Simulation summary

TiN(111) having a complete layer of O at the next N positions with H on one O in three, as against amorphous SiO<sub>2</sub> with 4.1 OH/nm², initial uptake of tricarbonyl(trimethylenemethane)ruthenium after the inhibitor butylphosphonic acid (100 Pa; a layer with a one-molecule gap in each cell wherever it stays), precursor at 10 Pa by transition-state theory on r2SCAN+rVV10 (no better than guessing on published processes) (remark: this method missed its lab check on sticking probabilities; first steps on ideal surfaces, not a film's selectivity; one patch of a glass that a learned potential made; the limits are for a further step that takes 1 s or no time; the reference surface relaxed to a lower form; the slab has a lower form; this approach missed its lab check on selectivity; uptake on SiO2 may be too high; uptake on oxidised TiN is rough) -> lower-bound log₁₀ uptake-rate ratio, oxidised TiN/SiO<sub>2</sub>, at 350 °C 1.2, upper limit of log10 of the uptake rate on oxidized TiN over that on SiO<sub>2</sub> at 350 °C 2.8